First-principles data

We ran HSE06 on Co$_4$Hf$_3$V [P4/mmm, tetragonal] ((001) in-plane biaxial strain of +1%) and found that its electronic density of states near the Fermi level (within about 0.2 eV) is 0.291 states/eV per atom, its spin polarization near E$_F$ is 50.17 % and its largest atomic spin magnetic moment is 1.664 μ_B.
We ran PBEsol on ordered Cs$_{0.5}$Rb$_{0.5}$H [P4/mmm, tetragonal] and found that its c$_{13}$ is -1.09 GPa, its c$_{33}$ is 46.59 GPa, its c$_{44}$ is 5.68 GPa, its Poisson's ratio (Voigt–Reuss–Hill average) is 0.206, its longitudinal sound speed in the polycrystalline material is 2.797 km/s and its polycrystalline shear wave velocity is 1.702 km/s.
We ran PET-OMAD-S (machine-learned potential) on YNiAl3 [Pnma] (+0.75% uniaxial strain along [010]) and found that its volume is 17.2 Å^3/atom.
We ran HSEsol on B$_2$HfO$_6$Pb [R$\bar{3}$, rhombohedral] and found that its calculated energy gap is 5.47 eV.
We ran PBEsol+DMFT on Ir3Co4Pt [P4mm] and found that its calculated energy gap is 0.00 eV.
When InSSbTe$_2$ [Cm, monoclinic] is calculated with LAK, the electronic density of states near the Fermi level (within about 0.2 eV) is 0.416 states/eV per atom.
When CaH$_6$MgSr [P3m1, trigonal] is calculated with PBEsol, the lowest ω$_{opt}$(Γ) (< 0 if imaginary) is -409.7 cm⁻¹, the ε$_∞$ (isotropic average) is 5.267, the long-wavelength index of refraction (isotropic average) is 2.295 and the extraordinary minus ordinary refractive index is 0.045.
We ran BLYP on Sn2MgO3 [Pmn21] (-1% biaxial strain in the (001) plane) and found that its calculated direct gap E$_g$,dir is 1.567 eV.
We ran rev-vdW-DF2 on 1T-CCl$_2$Sc$_2$ and found that its c$_{13}$ is 11.19 GPa, its c$_{33}$ is 48.23 GPa, its c$_{44}$ is 7.61 GPa and its Poisson's ratio (Voigt–Reuss–Hill average) is 0.265.
When Zr3NbGa2C2 [P-3m1] (P-3m1 order with 0% unlike pairs) is calculated with PBEsol, the volume is 16.0 Å^3/atom.
When MgZrCo2 [Fm-3m] (+4.5% biaxial strain in the (110) plane, other dimensions held) is calculated with PET-OMat-S (machine-learned potential), the E$_{strain}$ is 48.47 meV/atom and the average in-plane stress (σ$_{xx}$ + σ$_{yy}$)/2 (tensile > 0) is 10.54 GPa.
We ran r2SCAN on AlCo$_6$Ga$_5$ [Cmmm, orthorhombic] and found that its electronic density of states near the Fermi level (within about 0.4 eV) is 0.563 states/eV per atom.
When Al$_4$CdSb$_4$Se [R3m, rhombohedral] (-2.4% uniaxial deformation along [11$\bar{2}$0]) is calculated with LDA, the m$_h$* (harmonic average over directions) is 0.179 mₑ.
We ran PBEsol on Zr3PdNi3Bi4 [Pm] and found that its electronic density of states near the Fermi level (within about 0.4 eV) is 0.540 states/eV per atom.
When AlGaN$_4$Sc$_2$ [I$\bar{4}$, tetragonal] is calculated with PBEsol, the m$_h$* (harmonic average over directions) is 2.657 mₑ, the Hill shear modulus is 56.08 GPa, the VRH-averaged elastic modulus E is 151.3 GPa, the c$_{11}$ is 219.6 GPa and the c$_{12}$ is 139.2 GPa.
When CrInO$_2$ [C2/m, monoclinic] ((010) in-plane biaxial strain of -0.75%) is calculated with r2SCAN, the unit-cell parameter a is 5.112 Å, the b is 3.015 Å, the cell length c is 6.705 Å, the crystallographic density D$_x$ is 6.599 g/cc, the mean nearest-neighbor separation is 2.054 Å and the shortest bond length from In to its first coordination sphere is 2.235 Å.
We ran r2SCAN on Al$_3$AsGa$_2$Sb$_4$ [Cm, monoclinic] (+2% uniaxial deformation along [010]) and found that its calculated direct gap E$_g$,dir is 0.703 eV.
We ran HSE06 on C$_2$MoTa [P$\bar{6}$m2, hexagonal] (remark: without LO-TO splitting) and found that its ω$_{max}$(Γ) is 745 cm⁻¹.
We ran DD-PBE0 on BaPbAl4O8 [Pm] and found that its calculated energy gap is 6.76 eV.
When NiRh$_6$V$_5$ [Immm, orthorhombic] is calculated with HSE06, the electronic density of states near the Fermi level (within about 0.4 eV) is 0.545 states/eV per atom.
We ran rVV10 on Mo2SnS2Se4 [P3m1] and found that its enthalpy of formation is -0.42 eV atom⁻¹.
When oxygen [P4$_1$2$_1$2, tetragonal] is calculated with optB86b-vdW, the volume is 17.6 Å^3/atom.
We ran HSE12+SOC on LiHg2AlSe4 [I-4] and found that its calculated energy gap is 2.02 eV.
We ran PBEsol+DMFT on Fe3Cu [P4/mmm] (on the lattice of Fe3Ir) and found that its maximum dynamically screened moment of a d shell in the paramagnetic state is 2.305 μ_B and its largest instantaneous d-electron local moment is 2.624 μ_B.